Simulation summary

(11-20)-oriented ordered Ga0.2Al0.8P0.2Sb0.8 surface [R3m, no. 160], thickness t = 8.5 Å by PBEsol → mean distance to the nearest neighbour 2.562 Å, distance between the film's outermost nuclei 7.242 Å, shortest distance between two atoms 2.326 Å
Ga6Te2SSe3, sheet by r2SCAN+D3(BJ) (remark: doubtful: the cell and its end members may not have kept one structure) → energy of mixing from Ga2TeSe and Ga2SSe as such sheets -10.34 meV/atom
(100)-oriented ordered SrZr0.5Ti0.5O3 surface [I4/m, no. 87], thickness t = 11.4 Å by PBE → mean distance to the nearest neighbour 2.058 Å, distance between the film's outermost nuclei 10.53 Å, shortest distance between two atoms 1.774 Å
IrCu2Al3 [Cmmm, no. 65], neutral vacant iridium site (Va_Ir), 24-atom supercell, referenced to the pure elements by PBEsol → formation energy 1.7 eV